Computed values

Formula & Symmetry & System & Method & Remark & Result \\
\hline
WReS$_2$Se$_2$ & - & two-dimensional (2D) nanosheet & PBE & - & formation energy -0.44 eV/atom \\
orthorhombic CdZnSeTe & Pmm2, #25 & under biaxial strain of -2.4% in the (100) plane, other dimensions fixed & PBEsol & - & calculated smallest direct gap 0.591 eV \\
trigonal GaBN$_2$ & P3m1, #156 & - & rev-vdW-DF2 & doubtful & hole mass (harmonic mean over directions) 0.527 m_e \\
Sr2NBr & R-3m & - & PBE & - & static dielectric constant 15.8 \\
Pt4GeSi & Pmmn & - & r2SCAN & - & density of states within about 0.4 eV of the Fermi level 0.381 states/eV per atom \\
orthorhombic ZrSi$_2$O$_6$ & C222, #21 & biaxially strained by -4.5% in the (100) plane & LDA & - & electron effective mass 0.61 m_e \\
tetragonal Cs$_2$AgBiIBr$_5$ & I4mm, #107 & at p = 4 GPa & PBE & - & volume 34.5 Å³/atom \\
monoclinic indium gallium nitride (InGaN$_2$) & Cm, #8 & under biaxial strain of -2.25% in the (010) plane, other dimensions fixed & MACE-MPA-0 (machine-learned potential) & - & energy relative to the unstrained cell 13.93 meV/atom; mean in-plane stress, positive in tension -7.559 GPa \\